Simulation summary

Ge2N2O in Cm, neutral O-site vacancy (V_O), 30-atom cell, from the pure elements; PBE; defect formation energy: 3.08 eV
W4Re in R-3m, (0001) surface plane, 9.1 Å film; LDA; density of states within about 0.2 eV of the Fermi energy: 0.627 states/eV per atom